When Pd3Au3Ag3In4Sn2 [R3] is calculated with hybrid DFT (HSE06) (remark: doubtful: the cell and its end members may not have kept one structure), the energy of mixing from PdAuAgSn2 and PdAuAgIn2 in the P3m1 structure is -20.61 meV/atom.